DFT results

compound & symmetry & theory & result \\
\hline
YRhZnSi$_2$ & I$\bar{4}$m2 & DFT-r2SCAN & Im ε$_{inter}$ at ħω = 0.5 eV 29; Im ε$_{inter}$ at ħω = 0.75 eV 32; Im ε$_{inter}$ at ħω = 1 eV 39; Im ε$_{inter}$ at ħω = 1.25 eV 24; Im ε$_{inter}$ at ħω = 1.5 eV 20; Im ε$_{inter}$ at ħω = 2 eV 17 \\
YRh$_2$In & Fm$\bar{3}$m & DFT-r2SCAN & Im ε$_{inter}$ at ħω = 0.5 eV 60; Im ε$_{inter}$ at ħω = 0.75 eV 51; Im ε$_{inter}$ at ħω = 1 eV 44; Im ε$_{inter}$ at ħω = 1.25 eV 38; Im ε$_{inter}$ at ħω = 1.5 eV 26; Im ε$_{inter}$ at ħω = 2 eV 12 \\
YCo2 & P6/mmm & DFT-r2SCAN & Im ε$_{inter}$ at ħω = 3 eV 17; Im ε$_{inter}$ at ħω = 5 eV 4.8 \\
TaNiIrZn & I-4m2 & DFT-r2SCAN & Im ε$_{inter}$ at ħω = 0.5 eV 50; Im ε$_{inter}$ at ħω = 0.75 eV 43; Im ε$_{inter}$ at ħω = 1 eV 32; Im ε$_{inter}$ at ħω = 1.25 eV 31; Im ε$_{inter}$ at ħω = 1.5 eV 30; Im ε$_{inter}$ at ħω = 2 eV 29 \\